Computed values

Ba1 Hf4 N6 [Cmcm]
functional: r²SCAN shifted to the HSE06 gap
zero-frequency electronic refractive index: 2.84
high-frequency dielectric constant: 8.07
optical constant n at 589 nm: 3.08
long-wavelength birefringence: 0.177
birefringence Δn at 589 nm: 0.265
direct absorption onset at α = 1 μm⁻¹: 1.43 eV

Ca2(CN2)F2 [P-3m1]
functional: r²SCAN shifted to the HSE06 gap
zero-frequency electronic refractive index: 1.68
high-frequency dielectric constant: 2.83
optical constant n at 589 nm: 1.70
long-wavelength birefringence: 0.339
birefringence Δn at 589 nm: 0.367
Abbe number: 42

Ba6Co6O16F [Cm]
functional: r²SCAN+U shifted to the HSE06 gap
zero-frequency electronic refractive index: 2.32
high-frequency dielectric constant: 5.37
optical constant n at 589 nm: 2.59
long-wavelength birefringence: 0.133
birefringence Δn at 589 nm: 0.237
direct absorption onset at α = 1 μm⁻¹: 2.13 eV

ordered LiTe0.5S1.5 [P2_1/c]
functional: r²SCAN shifted to the HSE06 gap
zero-frequency electronic refractive index: 2.68
high-frequency dielectric constant: 7.16
optical constant n at 589 nm: 3.18
long-wavelength birefringence: 0.358
birefringence Δn at 589 nm: 0.849
direct absorption onset at α = 1 μm⁻¹: 2.05 eV